According to r2SCAN+U, Na2PbNiO4 (space group C2/m) has a heat of formation of -1.46 eV/atom.